First-principles data

* orthorhombic Lu2W3O12: MPB, on r2SCAN with the gap of HSE06 shortest wavelength at which a waveguide's dispersion is anomalous 737 nm
* Td-WTe2: r2SCAN, from the Fermi surface mean plasma frequency 0.91 eV